DFT results

Ru(acac)2(CO)2 adsorbed on Ru(0001) precovered with 23.9 B per nm², 1.59 nm² cell, acac: acetylacetonate; optB88-vdW//rev-vdW-DF2 (remark: the same calculation in rev-vdW-DF2 missed its lab check on clean surfaces; the surface itself rearranges; the search may have missed a lower arrangement of the layer); adsorption energy E_ads (negative = bound): -2.10 eV; E_ads − E_ads(clean surface), positive if weaker: 0.66 eV
single H trapped at an O vacancy in amorphous Sn–Zn–O with an Sn:Zn cation ratio of 2:1, EF at the conduction band edge, referenced to half the total energies of O2 and H2; HSE06 (relaxed in HSE06) (remark: a learned potential made the glass; not checked against measurements; some of its traps are shallow in r2SCAN, and may ionise in a larger cell; at some sites another trap is over 1 eV lower); site-to-site standard deviation of the formation energy in charge state -1: 0.74 eV
amorphous indium gallium zinc oxide with an atomic ratio of In:Ga:Zn = 2:1:3, O atom (neighbours Ga at 1.89 Å (which has 5 O), In at 2.07 Å (5 O), In at 2.13 Å (6 O)), pristine, quenched model 4, 1 eV broadening, energies calibrated against the measured ZnO peak; r²SCAN with half a core hole (remark: such values missed their lab check; a learned potential made the glass); O K-edge absorption onset at a cross section of 0.25 Mb: 532.09 eV; centre of gravity of the oxygen K-edge X-ray absorption spectrum over 528–548 eV: 538.90 eV; O K-edge XAS peak position (1st of 2 peaks): 534.3 eV; O K-edge photoabsorption peak location (no. 2 of 2): 538.1 eV
monoclinic gallium sesquioxide, Al replacing Ga paired with Fe replacing Ga, charge 0, spin 5/2, on the Ga site with 6 O at a mean 2.00 Å and the Ga site with 6 O at a mean 2.00 Å, about C1 symmetry, nucleus: Al with 6 O at 1.89 to 2.00 Å, part of the defect, 3.03 Å from the atom with the most spin; HSE06 (remark: the isotropic part lacks core polarization); smallest-magnitude principal value of the ²⁷Al hyperfine tensor: 0.25 MHz; principal ²⁷Al hyperfine coupling of second-largest magnitude: 0.48 MHz; largest-magnitude principal value of the ²⁷Al hyperfine tensor: 2.56 MHz
α-aluminum(III) oxide (R-3c), Zr replacing Al paired with H in an interstitial position, charge +1, spin 1/2, about C1 symmetry, nucleus: Al with 6 O at 1.83 to 2.04 Å, 3.36 Å from the atom with the most spin; r²SCAN on HSE06 geometries (remark: this charge is never the stable one); ²⁷Al CQ: 3.31 MHz; net unpaired spin inside the atomic Voronoi polyhedron: 0.005 electrons
clean Mo(110), band of the rock of CH3 bonded to Ga and Mo (the higher in wavenumber of 2 such; one mode per cell) at the reacting site after the step GaMe3 → GaMe2* + Me*, cell area 1.1 nm²; PBEsol (remark: such values missed their lab check in r2SCAN+rVV10; the product may have lower forms); harmonic wavenumber: 646 cm^-1
NH-terminated TiN(111) (1 ML of NH on the sites of the next N layer), C atom (in C4H12NSi; bonded to 3 H and C; one of 2 alike) of the adsorbed product of the step N-H* + SiH2(NEt2)2 → N-SiH2(NEt2)* + HNEt2, adsorbed at an areal density of 1.08/nm²; r²SCAN ΔSCF on r²SCAN+rVV10 geometries (remark: not checked against measurements; an idealized termination; the product may have lower forms); initial-state part of the C 1s shift (relative to C bonded to 3 H and C in gaseous SiH2(NEt2)2, after adding the adsorbate-free surface's work function): -0.30 eV
SiF4 on C-type (bixbyite) Y2O3(111) after fluorination to 3.1 bridging F per square nanometre, molecular adsorption, coverage 0.52 nm⁻²; ωB97M-V//r²SCAN+rVV10 (remark: not checked against measurements); adsorption energy (negative if bound): -2.24 eV
gaseous TiCl4(thf), name: tetrachloro(tetrahydrofuran)titanium; ωB97M-V//ωB97X-D3(BJ) (remark: not checked against measurements); vertical ionisation energy (VIE): 10.63 eV; adiabatic IE: 9.49 eV; electron affinity at the fixed neutral geometry: 2.28 eV
amorphous indium gallium zinc oxide with an atomic ratio of In:Ga:Zn = 1:1:2, O atom (bonded to 1 In and 2 Ga; 3.23 Å from the defect) at an O vacancy (charge 0; the missing O was bonded to 1 In and 2 Zn; nearest metals Zn at 1.6 Å, Zn at 1.6 Å, In at 2.1 Å, Zn at 2.8 Å and In at 3.0 Å); r²SCAN (remark: such values missed their lab check; a learned potential made the glass); C_Q(¹⁷O): 5.71 MHz; electric field gradient asymmetry parameter: 0.43
elemental silicon (Fd-3m), Ir substituting for Si at an undissociated 60° dislocation, Burgers vector 1/2⟨110⟩, line along ⟨110⟩, glide plane (111), core structure: glide set, with a 5/7 ring and its core atoms paired along the line, one defect per 15.4 Å of line; r²SCAN; nearest-neighbour distance of Ir in the bulk, charge state +1: 2.32 Å; Lowdin charge of Ir, bulk defect in charge state +1: 0.17 e
gas-phase conversion of SiH2I2 to SiHI2OOH via protonolysis by H2O2 with release of H2; transition-state theory with Eckart tunneling on PBE0-D3(BJ)//ωB97X-D3(BJ) (remark: the same calculation in ωB97M-V missed its lab check on rates); base-10 logarithm of the limiting high-pressure rate constant k∞ in cm³ molecule⁻¹ s⁻¹ at 100 °C: -31.1; base-10 logarithm of the limiting high-pressure rate constant k∞ in cm³ molecule⁻¹ s⁻¹ at 200 °C: -27.7; base-10 logarithm of the limiting high-pressure rate constant k∞ in cm³ molecule⁻¹ s⁻¹ at 300 °C: -25.3; base-10 logarithm of the limiting high-pressure rate constant k∞ in cm³ molecule⁻¹ s⁻¹ at 400 °C: -23.6
SiO2 on fully relaxed (001) Si0.25Ge0.75, O atom (bonded to 2 Si at 1.60 to 1.66 Å with an angle of 134°; 3.4 Å from the defect's centre; 1.5 Å into the amorphous SiO2 from the interface) at a Ge dangling bond (backed by two Ge and one Si) (charge -1; 0.3 Å into the Si0.25Ge0.75 from the interface) in a stack; HSE06 ΔSCF (remark: atoms' shifts narrowly missed their lab check; one small model of the interface; the alloy is an ordered stand-in); ΔBE (O 1s, same atom, with defect minus without): -0.75 eV
clean Au(111), ordered monolayer of the amine C8H19N (R-NH2 → RNH2*, R = octyl), 3.92 molecules/nm², 2 per cell; BEEF-vdW on rev-vdW-DF2 geometries (remark: this kind of calculation missed its lab check; such changes were mostly too negative; without the herringbone reconstruction; not every molecule is bonded to the surface); work function change upon coating: -1.62 eV
Pt_4/m-HfO2(-111) with 2.3 terminal OH/nm² and 2.3 bridging OH/nm², lowest-energy structure found, unreacted with the surface; rev-vdW-DF2 (remark: the same calculation in r2SCAN+rVV10 missed its lab check); cluster binding energy per atom vs. separated adatoms on the surface (positive = bound): 0.39 eV; reaction energy for cluster(N) → cluster(N−1) + isolated adatom, all adsorbed: 0.95 eV; per-atom energy with the bulk metal as zero: 1.76 eV
oxygen vacancy close to the interface between amorphous SiO2 and (010) β-Ga2O3, site in the amorphous SiO2 film, 3.1 Å off interface 1, CN = 2 (Si); HISS (remark: one site in one model; shallow levels aren't counted; a nearby site is lower; a lower state of another sort isn't counted); stable charge with the Fermi level at the VBM of β-Ga2O3: 2 e; stable charge state at EF = CBM of β-Ga2O3: 0.00 e